Simulation summary

According to vdW-DF-cx, MgCd4Se5 (I-4m2, No. 119) (+2% axial strain in the [110] direction) has a volume per atom of 28.5 Å³ per atom.

At the DFT (PBEsol) level, MgCdTe2 (R3m, No. 160) (+1.5% (0001) biaxial strain) (remark: doubtful) shows an εs of 9.8.

According to HSE06@PBE, Sr4PtO6 (R-3c, No. 167) has a calculated smallest direct gap of 3.956 eV.

According to DFT (PBEsol), CuCd2Al (Pm) has a volume per atom of 17.6 Å³ per atom.

According to DFT (PBEsol), CaSrSn2O6 (P4/mmm, No. 123) has a cell parameter a of 5.719 Å, a c of 4.042 Å, a ρ of 5.791 g/cc, an average nearest-neighbor distance ⟨dNN⟩ of 2.188 Å, a minimum distance from Sn to its nearest neighbors of 2.021 Å and a distance from Sn to its farthest first-shell neighbor of 2.022 Å.

At the DFT (PBE) level, HfFe2 (Fd-3m, No. 227) shows a volume per atom of 14.2 Å³ per atom.

At the r²SCAN+rVV10 level, a 2D sheet of GeSb2SeTe3 (remark: doubtful) shows an electron affinity of 3.92 eV.

According to DFT (PBEsol), MgZnO2 (Cm, No. 8) (-0.75% (001) biaxial strain) (remark: without LO-TO splitting) has a highest-frequency Γ mode without LO–TO splitting of 551 cm-1.

At the DFT-LDA level, MgCd4Zn3O8 (Pm, No. 6) (-1.2% axial strain in the [001] direction) shows an average electron effective mass of 0.10 m₀.

According to DFT (r2SCAN), GeSnO4 (Cmmm) has a calculated smallest direct gap of 1.677 eV.

At the r²SCAN+D3(BJ) level, BaSrTi2O6 (P4mm, No. 99) (+1.2% axial strain in the [100] direction) shows a ΔE vs. the undeformed cell of 1.413 meV/atom and a tension-positive uniaxial stress of 3.034 GPa.

At the optB86b-vdW level, Al3O4 (Imma, No. 74) shows a density of states N(E) averaged over approximately EF ± 0.4 eV of 0.174 states/eV per atom.

At the PET-OMat-S (machine-learned potential) level, Zn2Sn3O8 (C2/m) (at 4.5 GPa) shows a volume per atom of 12.5 Å³ per atom.

According to DFT (PBE), Pb2ZrTiO6 (P4mm, No. 99) (+0.75% axial strain in the [100] direction) (remark: doubtful) has a direction-averaged hole mass mh (harmonic mean) of 0.495 m₀.

At the Stillinger-Weber (force field) level, Cd3SSeTe (P3m1, No. 156) shows a bulk modulus B0 of 50 GPa.

At the DFT (PBE) level, Zr2FeAl (Pbcm) shows a ΔHf of -0.27 eV/atom.

According to DFT (PBE), CdZn2O3 (Cmc21, No. 36) ((001)-plane biaxial strain: +2%, cell clamped out of plane) has an average nearest-neighbor distance ⟨dNN⟩ of 2.061 Å, a minimum distance from O to its nearest neighbors of 2.007 Å and a distance from O to its farthest first-shell neighbor of 2.274 Å.

According to optB86b-vdW, SnPbSi14 (P-42m, No. 111) (remark: doubtful: it includes the strain energy of another functional's geometry) has a ΔHf of 0.15 eV/atom.

According to PET-OMAD-S (machine-learned potential), Si5C4Ge (Cm, No. 8) has an arithmetic mean of the Voigt and Reuss shear moduli of 129.2 GPa and a Young's modulus E in the Hill approximation of 310.4 GPa.

At the DFT (PBEsol) level, CoPdCu (P-3m1) (-1.5% biaxial strain in the (0001) plane) shows a volume per atom of 12.1 Å³ per atom.

According to DFT-LDA, Sr2NbPbO6 (P4/mmm, No. 123) has a ΔHf of -2.61 eV/atom.

At the WC level, MoTiTe4 (P4/mmm, No. 123) (+1.5% (001) biaxial strain) shows a total magnetic moment per atom of 0.42 μ_B/atom.

According to SevenNet-0 (machine-learned potential), HfZrTa3NbC6 (Cm) (+2.25% uniaxial strain along [001]) has a volume per atom of 11.8 Å³ per atom.

At the PBE+U level, RbNiZrF7 (Cmcm, No. 63) shows a maximum local spin moment of 1.860 μB.

According to BLYP, HgMgS2 (P3m1, No. 156) (+1% axial strain in the [0001] direction) has a volume per atom of 26.9 Å³ per atom.

At the PET-MAD-S 1.6 (machine-learned potential) level, Cs2SnBr3I3 (R3m) (-1% biaxial strain in the (11-20) plane) shows a ΔE vs. the undeformed cell of 0.445 meV/atom and a ⟨σ∥⟩ (tension positive) of -0.240 GPa.

According to PET-OMat-S (machine-learned potential), Al4SbAs3 (P-43m, No. 215) has a volume per atom of 25.1 Å³ per atom.

According to DFT (PBEsol), Mg2PdZn (P4/mmm) (+0.5% uniaxial strain along [001]) has a volume per atom of 16.3 Å³ per atom.

At the DFT (PBEsol) level, CsSrCl3 (Cm, No. 8) (+1.5% axial strain in the [100] direction) shows a cell parameter a of 8.077 Å, a b-axis lattice constant of 7.857 Å, a c of 5.633 Å, a ρ of 3.037 g/cc, an average nearest-neighbor distance ⟨dNN⟩ of 2.977 Å and an average transverse strain of -0.556 %.

According to DFT (PBE), Fe3Pt3Pd2Ni4 (Pmm2, No. 25) (sheared by +3.38% between the [010] and [100] axes) has a calculated band gap of 0.00 eV.

At the PET-OMat-S (machine-learned potential) level, TaSiCSn (Pmm2, No. 25) shows a softest optical mode frequency at q = 0 (negative if unstable) of 66.17 cm-1.

According to TPSS, Pb2BiTaO6 (Pmm2) (remark: doubtful: it includes the strain energy of another functional's geometry) has a ΔHf of -1.72 eV/atom.